DFT results

reaction O2* → 2 O* on Si-terminated Mo3Si(110) precovered with 17.0 O per nm², surface cell area 1.35 nm² by r2SCAN+rVV10//rev-vdW-DF2 (remark: the same calculation in rev-vdW-DF2 missed its lab check on clean surfaces' barriers; the surface itself rearranges; the layer rearranges into a lower form than its reference; an adsorbed state may be short-lived; it may split as it lands; the layer has a lower arrangement that the search missed; counts from the reactant's rearranged layer; the search may have missed a lower arrangement of the layer; may include a further rebuilding of the surface) → forward barrier Ea,fwd, referenced to the adsorbed reactant 0.63 eV
the reaction Cu(hfac)(cod)* → Cu(cyclo[CCH2CH2CHCHCH2CH2CH])(hfac)* + H* on Al-terminated θ-CuAl2(001) precovered with 13.7 H per nm², 1.83 nm² cell, cod: 1,5-cyclooctadiene, hfac: hexafluoroacetylacetonate by rev-vdW-DF2 (remark: this method missed its lab check on clean surfaces' barriers; the surface itself rearranges; the layer rearranges into a higher form than its reference, and a lower one may exist; an adsorbed state may be short-lived; it may split as it lands; the barrier may be too high, as the path starts above the reactants' lowest state; may include a further rebuilding of the surface; a lower path, on which other bonds change too, may exist) → forward barrier Ea,fwd, referenced to the adsorbed reactant 2.70 eV
the reaction SiH3CH3* → CH3* + SiH3* on Si-terminated MnP-type RhSi(011) (axes b < a < c) precovered with 4.4 CH2CHCH2 per nm², 1.58 nm² cell by rev-vdW-DF2 (remark: this method missed its lab check on clean surfaces' barriers; the barrier may be too high, as the path starts above the reactants' lowest state; the layer rearranges into a higher form than its reference, and a lower one may exist) → forward barrier Ea,fwd, referenced to the adsorbed reactant 4.16 eV, transition-state energy referenced to the vapor-phase reactant 3.86 eV
reaction Ru(C6H6)(chd)* → Ru(cyclo[CH2CHCHCHCHCH])(C6H6)* + H* on Ru(0001) precovered with 7.5 CO per nm², 1.59 nm² cell, chd: 1,3-cyclohexadiene by optB88-vdW//rev-vdW-DF2 (remark: the same calculation in rev-vdW-DF2 missed its lab check on clean surfaces' barriers) → forward barrier Ea,fwd, referenced to the adsorbed reactant 0.76 eV, ETS(covered) − ETS(clean), both relative to the gas phase -0.50 eV